Computed values

r²SCAN+D3(BJ)+SOC run on InAl3P2Sb2 (P3m1, no. 156) finished: hole effective mass m_h* harmonically averaged over directions = 0.247 m0
r²SCAN+D3(BJ) run on Cs3NaTe4 (Immm, no. 71) finished: hole effective mass m_h* harmonically averaged over directions = 0.977 m0
DFT-r2SCAN run on Ca3Hf2TiIr3Ga3 (Imm2, no. 44) finished: hole effective mass m_h* harmonically averaged over directions = 0.648 m0, modulus of rigidity (Hill average) = 53.93 GPa, isotropic Young's modulus in the Voigt–Reuss–Hill (VRH) scheme = 142.3 GPa, mixing enthalpy with respect to F-43m CaTiIrGa and F-43m CaHfIrGa = -2.280 meV per atom, VRH Poisson's ratio = 0.320, longitudinal sound speed in the polycrystalline material = 4.408 km/s
DFT (LDA) run on RbKScSbTe4 (P2/m, no. 10) (remark: doubtful) finished: hole effective mass m_h* harmonically averaged over directions = 0.396 m0
DFT-PBEsol run on Cs2AgBiI2Br4 (I4/mmm) finished: hole effective mass m_h* harmonically averaged over directions = 0.301 m0
DFT-r2SCAN run on Cd2Ga8Sb8TeS (Pm, no. 6) finished: hole effective mass m_h* harmonically averaged over directions = 0.067 m0, mixing enthalpy with respect to R3m CdGa4Sb4S and R3m CdGa4Sb4Te = -0.473 meV per atom
SCAN+rVV10 run on Be2SnSiP4 (I-4, no. 82) finished: hole effective mass m_h* harmonically averaged over directions = 0.268 m0
r²SCAN+rVV10 run on Pb2CdS2Se (P1, no. 1) finished: hole effective mass m_h* harmonically averaged over directions = 0.475 m0
DFT-PBEsol run on Ti4HF7 (P-43m, no. 215) finished: hole effective mass m_h* harmonically averaged over directions = 4.617 m0, maximum local spin moment = 1.650 μB, mixing enthalpy with respect to Fm-3m TiH2 and Fm-3m TiF2 = 81.56 meV per atom
r²SCAN+D4 run on BeCd3S2Te2 (R3m, no. 160) finished: hole effective mass m_h* harmonically averaged over directions = 0.315 m0
PBEsol+D3(BJ) run on MgZnAl4O8 (Amm2) finished: hole effective mass m_h* harmonically averaged over directions = 1.957 m0
DFT-r2SCAN run on Ag2HgGeS3Te (Cm, no. 8) (remark: doubtful: the gap is so narrow that the bands may be inverted) finished: hole effective mass m_h* harmonically averaged over directions = 0.712 m0
DFT (LDA) run on Cu2MoSe4 (I-42m, no. 121), nanosheet, 2 layers thick finished: hole effective mass m_h* harmonically averaged over directions = 0.555 m0
PBEsol+D3 run on MgB2S4 (I4/m, no. 87) finished: hole effective mass m_h* harmonically averaged over directions = 0.622 m0
DFT-r2SCAN run on Cs2ZnSnTe4 (I-42m, no. 121) finished: hole effective mass m_h* harmonically averaged over directions = 0.569 m0
r²SCAN+rVV10 run on HfTiS4 (C2/m) finished: hole effective mass m_h* harmonically averaged over directions = 0.647 m0
mTASK run on KRbReBr6 (F-43m, no. 216) (remark: not the ground state) finished: hole effective mass m_h* harmonically averaged over directions = 2.036 m0, maximum local spin moment = 2.845 μB
DFT-PBEsol run on SnGe2Se6 (C2/c) finished: hole effective mass m_h* harmonically averaged over directions = 0.361 m0
r²SCAN+D3(BJ) run on Ta3VS10 (Pm, no. 6) (remark: doubtful) finished: hole effective mass m_h* harmonically averaged over directions = 1.682 m0
mTASK run on ZrSn2S6 (P-31m, no. 162) finished: hole effective mass m_h* harmonically averaged over directions = 1.202 m0
vdW-DF-C09 run on Li2TlCl3 (Immm, no. 71) finished: hole effective mass m_h* harmonically averaged over directions = 0.785 m0, modulus of rigidity (Hill average) = 14.48 GPa, isotropic Young's modulus in the Voigt–Reuss–Hill (VRH) scheme = 37.23 GPa, VRH Poisson's ratio = 0.286, longitudinal sound speed in the polycrystalline material = 3.455 km/s
rSCAN run on RbGa2F7 (Cmmm, no. 65) (remark: doubtful) finished: hole effective mass m_h* harmonically averaged over directions = 3.870 m0
optB88-vdW run on Rb3NbSeSTe2 (Cm, no. 8) finished: hole effective mass m_h* harmonically averaged over directions = 0.965 m0
DFT (LDA) run on Al2InAs3 (Cmc21, no. 36) finished: hole effective mass m_h* harmonically averaged over directions = 0.211 m0, mixing enthalpy with respect to P63mc InAs and P63mc AlAs = -1.774 meV per atom